Calculated properties

We ran DFT-PBE on PtNiC (#43) and found that its mean atomic volume is 11.4 A^3/atom.
We ran DFT-PBE on PrTiO2S (#123) (remark: not the ground state) and found that its mean atomic volume is 15.2 A^3/atom.